Q: What does rev-vdW-DF2 give for KH₂I [#11] (remark: without LO-TO splitting)?
A: The ω_max(Γ) is 4320 1/cm.

Task: estimate the PBEsol result for GeSiO₄ [#20] (ε_biax = +1.5% in the (010) plane, all other strains zero) (remark: without LO-TO splitting).
Answer: ω_max(Γ) 1100 1/cm

Task: estimate the rev-vdW-DF2 result for HgF [I4/mmm] (at 1.5 GPa) (remark: without LO-TO splitting).
Answer: ω_max(Γ) 328 1/cm

Q: What does SevenNet-0 (machine-learned potential) give for Fe5Ga2Ge [I4/mmm] (remark: without LO-TO splitting)?
A: The ω_max(Γ) is 253 1/cm.

Task: estimate the PET-OMat-S+D3(BJ) (machine-learned potential) result for tetragonal CHN (external pressure of 2 GPa) (remark: without LO-TO splitting).
Answer: ω_max(Γ) 3109 1/cm

Task: estimate the MACE-MPA-0 (machine-learned potential) result for TaTiCo6 [Pmm2] (remark: without LO-TO splitting).
Answer: ω_max(Γ) 244 1/cm

Q: What does SevenNet-l3i5 (machine-learned potential) give for BaAg2Sn3 [P6/mmm] (remark: without LO-TO splitting)?
A: The ω_max(Γ) is 94 1/cm.

Q: What does SevenNet-l3i5 (machine-learned potential) give for NbTlLi₂O₄ [#121] (remark: without LO-TO splitting)?
A: The ω_max(Γ) is 762 1/cm.

Q: What does PET-OMat-S (machine-learned potential) give for CdAg₂SiS₂Se₂ [#5] (remark: without LO-TO splitting)?
A: The ω_max(Γ) is 467 1/cm.

Q: What does vdW-DF-C09 give for ZnHg₂MgTe₄ [#82] (remark: without LO-TO splitting)?
A: The ω_max(Γ) is 266 1/cm.

Task: estimate the SevenNet-l3i5 (machine-learned potential) result for SnAg₂MgS₄ [#111] (remark: without LO-TO splitting).
Answer: ω_max(Γ) 313 1/cm

Task: estimate the MACE-MPA-0 (machine-learned potential) result for Al₅RhCo₄ [#123] (remark: without LO-TO splitting).
Answer: ω_max(Γ) 368 1/cm